Simulation summary

At the r²SCAN level, AgAl3(BO3)4 (R32) shows a net spin moment of 0.10 Bohr magnetons per atom.
At the r²SCAN level, hexagonal Mn12Zr2P7 (P-6) shows a heat of formation of -0.74 eV/atom.
According to r²SCAN shifted to the HSE06 gap, triclinic TiFeNaTe3 (P-1) has a theoretical offset of the absorption onset above the band gap of 0.03 eV, a photon energy at which the direct absorption coefficient reaches 10 μm⁻¹ of 0.86 eV, a direct contribution to the absorption coefficient at 589 nm of 34 per μm and an ideal solar cell efficiency for a 0.5 μm thick absorber with direct absorption only of 23.4 %.
At the r²SCAN level, Cu3Al (Pmmm) shows a real part of the dielectric function at 633 nm of -14 and an imaginary part of the dielectric function at 633 nm of 6.0.
According to r²SCAN+rVV10, monoclinic Sn4PaS7 (Cm) has a theoretical electronic band gap E_g with SOC included of 0.00 eV.
At the r²SCAN+rVV10 level, tetragonal HgLi2Cl4 (P-42m) shows a m_e* in the ab plane of 0.46 m_0 and a c-axis electron effective mass of 0.45 m_0.
At the r²SCAN+rVV10 level, monoclinic C8H15Cl3HgN2 (Cc) shows a V/N of 10.9 Å3/atom.
According to HSE06, monoclinic WBa2F8 (C2/m) has a theoretical VBM–CBM gap of 2.04 eV.
According to r²SCAN+rVV10, orthorhombic CuCs2Br3Cl (Immm) has a minimum Cu–Br interatomic distance of 2.49 angstrom, a minimum Cu–Cl interatomic distance of 2.58 angstrom and a minimum Cs–Br interatomic distance of 3.51 angstrom.
According to r²SCAN, orthorhombic BeNa2Se2 (Ibam) has a pressure derivative of the band gap of 162 meV/GPa, a theoretical V(dE_g/dV) of -5.55 eV, a theoretical change in the smallest direct energy gap per unit volumetric strain of -5.11 eV and a bulk modulus of 34.3 GPa.
According to r²SCAN+rVV10, HgAsS2Br (P21/m) has a hole effective mass along the b axis of 0.10 m_0, a m*_h (18° off [101]) of 4.0 m_0 and a m*_h (∥ [10−1]) of 12 m_0.
According to r²SCAN+SOC, monoclinic Hf3Rb4S14 (C2/c) has a r2SCAN band gap with spin-orbit coupling of 2.18 eV.
According to r²SCAN+SOC, rhombohedral U3PtCs2O12 (R-3m) has a spin-splitting energy ΔE (VB) of 0.00 meV, a valence-band spin-splitting coefficient α of 0.00 eV Å, a conduction-band spin splitting of 0.00 meV and a conduction band spin splitting parameter α_c of 0.00 eV Å.
According to r²SCAN, cubic SnBaLiNa (F-43m) has a V/N of 28.2 Å3/atom.
According to r²SCAN, orthorhombic NbAm2InO7 (Imma) has an energy above hull (E_hull) of 8 meV/atom, a crystal binding energy relative to isolated atoms of 5.92 eV/atom, a theoretical density of 9.01 g/cm³ and a formation energy per atom including spin-orbit coupling of -2.912 eV/atom.
According to r²SCAN, orthorhombic GaMg2YGe2 (Pmc2_1) has an Y 4d contribution to N(E_F) in states per eV per Y atom of 0.83, a Ga 4s contribution to N(E_F) in states per eV per Ga atom of 0.10, a Ga 4p contribution to N(E_F) in states per eV per Ga atom of 0.33, a Ge 4s contribution to N(E_F) in states per eV per Ge atom of 0.035 and a Ge 4p contribution to N(E_F) in states per eV per Ge atom of 0.27.
At the r²SCAN+rVV10 level, orthorhombic InSrI3 (Cmcm) shows an energy offset between the first and second valence bands of 0.10 eV.
According to r²SCAN+U, TbCrO4 (I4122) (remark: 4f levels left out; 4f moments left out) has a pressure derivative of the band gap of 1.9 meV/GPa, a theoretical V(dE_g/dV) of -0.26 eV, a theoretical change in the smallest direct energy gap per unit volumetric strain of 0.21 eV, a fractional change in magnetic moment per fractional change in volume of 0.38 and a bulk modulus of 138 GPa.
According to r²SCAN, Hf3Ni4Sb2As2 (I-42m) has an average Hf Bader charge of 1.65 e, an average Ni Bader charge of -0.61 e, an average Sb Bader charge of -0.42 e and an average As Bader charge of -0.82 e.
According to r²SCAN, V4MoS8 (P63/mmc) has a 11 component of the elastic stiffness tensor in Voigt notation of 174 GPa, a 12 component of the elastic stiffness tensor in Voigt notation of 30.6 GPa, a 13 component of the elastic stiffness tensor in Voigt notation of 35.6 GPa, a 33 component of the elastic stiffness tensor in Voigt notation of 151 GPa and a 44 component of the elastic stiffness tensor in Voigt notation of 60.6 GPa.
According to r²SCAN+rVV10, orthorhombic Au2K4SbP (Amm2) has a zz component of the Sb electric-field-gradient tensor in its principal axis system of -14.2 ×10²¹ V/m², a Sb-site field-gradient asymmetry parameter of 0.14, a Sb quadrupolar coupling magnitude of 187 MHz, a highest ν_NQR(Sb) of 55.7 MHz, a zz component of the P electric-field-gradient tensor in its principal axis system of -3.58 ×10²¹ V/m² and a P-site field-gradient asymmetry parameter of 0.17.
At the r²SCAN level, NbMnPd14 (P4/mmm) shows a Nb 4d contribution to N(E_F) in states per eV per Nb atom of 0.73, a Mn 3d contribution to N(E_F) in states per eV per Mn atom of 0.18 and a Pd 4d contribution to N(E_F) in states per eV per Pd atom of 0.78.
According to r²SCAN, K2UPuN4 (P2/m) has a V/N of 17.1 Å3/atom.
According to r²SCAN, tetragonal SnIr2La5 (I4/mcm) has a resistivity × MFP, worst axis of 50.8 ×10⁻¹⁶ Ω m² and a degree of transport spin polarisation of 2 %.